Computed values

Formula & Space group & System & Theory & Remark & Result \\
\hline
Ge (germanium) & - & $\mathrm{Ag_{Ge}}$, at the measured lattice, charge -2, spin 1/2, about Cs symmetry, nucleus: Ge with 4 Ge at 2.43 to 2.46 Å, 6.17 Å from the atom with the most spin & DFT-HSE06 & probably depends on the cell's size; sensitive to the k-mesh; the isotropic part lacks core polarization & principal ⁷³Ge hyperfine value (smallest in size) -4.61 MHz; principal ⁷³Ge hyperfine value (middle in size) -4.61 MHz; principal ⁷³Ge hyperfine value (largest in size) -7.08 MHz \\
Dy2O3 & Ia-3 & Ru on Dy's site, on the 8a site with 6 O neighbours at a mean 2.28 Å & r²SCAN with HSE06 band edges & not converged with the cell's size; less sure for a partly filled d or f shell; a charge may not be stable; an unsure finite-size correction; the carriers may be the host's own; the host's gap may be too narrow & transition level above valence band (+4/+3) 0.03 eV; transition level below conduction band (+4/+3) 5.42 eV \\
the transition state of the gas-phase protolysis WH(CH3)5 + H2 → WH2(CH3)4 + CH4 & - & singlet path & ωB97X-D3(BJ) & - & magnitude of the imaginary frequency 682 cm-1; W-H distance (additional bond between the two reactants) 1.84 Å; W-H Mayer bond order (additional bond between the two reactants) 0.30; total Hirshfeld charge on the first reactant's atoms -0.07 e \\
Si–N bond-breaking reaction between OH⁻ and a cluster mimicking silicon nitride (SiF$_{3}$-NHSiH$_{3}$) under aqueous conditions & - & 6 further explicit waters, etchant at 1 mol/L, associative path & ωB97M-V/SMD//B3LYP-D4 & this method missed its lab check & electronic energy of the reactant complex relative to the separated reactants -50.6 kJ/mol; electronic energy of the first transition state relative to the separated reactants (Si-O forms and H transfer) -21.9 kJ/mol; electronic energy of the first intermediate relative to the separated reactants (adduct) -155.4 kJ/mol; electronic energy of the second transition state relative to the separated reactants (Si-O forms) -92.2 kJ/mol; electronic energy of the second intermediate relative to the separated reactants (adduct) -108.1 kJ/mol; electronic energy of the third transition state relative to the separated reactants (2 H transfers) -75.5 kJ/mol \\
the aqueous conversion of [Cu(C4H5NO4)(H2O)2] (square pyramidal, doublet, ligand bound by 1 amine N and 2 carboxyl O) to [Cu(C4H5NO4)(H2O)3] (square pyramidal, doublet, ligand bound by 1 amine N and 1 carboxyl O) & - & balanced by liquid water; ligand, in any protonation state: L-aspartate & ωB97M-V/SMD//B3LYP-D4 with no outer waters & not checked against measurements & standard Gibbs energy change at 25 °C 2.0 kJ/mol \\
gaseous Pt(CO)3(SMe2) & - & name: tricarbonyl(dimethyl sulfide)platinum & ωB97X-D3(BJ) & - & shortest Pt-C distance (center to ligand) 1.943 Å; longest Pt-C distance (center to ligand) 1.955 Å; Pt-S distance 2.516 Å; smallest C-Pt-C angle 114 degrees; largest C-Pt-C angle 115 degrees; smallest C-Pt-S angle 103 degrees \\
GaAlSb2 & P-4m2 & interstitial H, an ordered alloy & r²SCAN+rVV10 with HSE06 band edges & a lower state may be missing; such peaks were too low in GaN & emission peak if radiative (hole capture at charge 0) 0.59 eV \\
loss of one H atom from adsorbed CHCHCHCHC to the surface, forming CCHCHCHC* and H*, on Si-terminated Mo$_{5}$Si$_{3}$(110) & - & - & rev-vdW-DF2 & - & C-H distance in the transition state (breaking bond) 1.66 Å; magnitude of the transition state's imaginary frequency (rigid slab) 828 cm-1; net Bader charge on the adsorbate in the transition state -2.21 e; zero-point correction to the forward barrier -0.14 eV \\
amorphous 5:1:3 indium-gallium-zinc oxide & - & nearest metal to an H on metal at interstitial H (charge -1) & r²SCAN ΔSCF & not checked against measurements; a learned potential made the glass; some sites include a lasting rearrangement of the glass; most sites probably have a lower form & scatter (1σ) of the core-level In 3d binding-energy shift (over 13 sites where that is In) 0.19 eV; scatter (1σ) of the core-level Zn 2p binding-energy shift (over 11 sites where that is Zn) 0.17 eV \\
bare, unpassivated (110) GaAs & - & surface As atom (bonded to H and 3 Ga; 0.6 Å below the adsorbate-free surface's top heavy atom) beside the adsorbed product of the step N2H4 → NHNH2* + H* (N2H4 dissociates at a bond to H), coverage 0.74 per nm² & PBEsol ΔSCF on r²SCAN+rVV10 geometries & its lab check passed, but had no case like this; the product may have lower forms & core-level As 3d5/2 binding-energy shift (relative to the substrate's own line) 0.44 eV \\
anatase TiO$_{2}$ (I41/amd) with Cl/(Cl+O) = 3.12% (1.8×10²¹ cm⁻³) & - & periodic array of neutral dopants, at the undoped r2SCAN lattice, site symmetry m, no spin-orbit coupling & TASK on r²SCAN geometries & not checked against measurements & Fermi level above the conduction band edge (undoped host with as many electrons in jellium) 0.435 eV \\
ZnInGaO$_{4}$ (indium gallium zinc oxide) & R3m & $\mathrm{Na_{Zn}}$, ordered model, charge -1, no free-carrier scattering, 1e20 defects/cm³, 300 K, relaxation-time approximation & HSE06 (partly with r²SCAN force constants) + T-matrix and Boltzmann transport & the same calculation in r2SCAN missed its lab check on dopants that give free carriers; the defect's scattering is probably a little low; the change in the bonds probably reaches beyond the atoms calculated; the real, disordered material conducts heat much less well & phonon mean free path (below which 50% of the heat is carried) 160 nm \\
reaction (CH3)2NNH2* → N(CH3)2* + NH2* on Ru(0001) precovered with 1.9 chd per nm² & - & 1.59 nm² cell, chd: 1,3-cyclohexadiene & r²SCAN+rVV10//rev-vdW-DF2 & the same calculation in rev-vdW-DF2 missed its lab check on clean surfaces' barriers; the clean surface's cell may differ in width & energy of the transition state less that on the clean surface, both relative to the gas 0.67 eV \\
gas-phase formation of Pt(CH$_{3}$)F$_{5}$ and Ga(CH$_{3}$)$_{2}$F from PtF$_{6}$ and Ga(CH$_{3}$)$_{3}$ via ligand exchange & - & - & ωB97X-D3(BJ) & a species has a lower, rearranged form; a species is a high-lying triplet, not what would really form & reaction entropy at 298 K and 1 bar 45.4 J/(mol K); zero-point contribution to the reaction enthalpy 0.6 kJ/mol \\
first-order saddle point on the gas-phase ligand-exchange pathway from TaH$_{3}$Cl$_{2}$ + SiH$_{4}$ to TaH$_{4}$Cl + SiH$_{3}$Cl & - & singlet path & ωB97X-D3(BJ) & - & magnitude of the imaginary frequency 269 cm-1; Ta-Si distance (additional bond between the two reactants) 2.66 Å; Ta-Si Mayer bond order (additional bond between the two reactants) 0.40; Ta-H distance (additional bond between the two reactants) 2.11 Å; Ta-H Mayer bond order (additional bond between the two reactants) 0.20; total Hirshfeld charge on the first reactant's atoms -0.15 e \\
reaction CH$_{3}$C(O)OOH(aq) + Si(OH)$_{3}$(Si(GeH$_{3}$)$_{3}$)(aq) → CH$_{3}$COOH(aq) + Si(OH)$_{3}$(OSi(GeH$_{3}$)$_{3}$)(aq) & - & undissociated molecules at 1 mol/L in pure water, no explicit solvent & LC-ωPBE-D3(BJ)/SMD//B3LYP-D4 & checked against only a few measurements & Gibbs energy of reaction at 25 °C -508.2 kJ/mol \\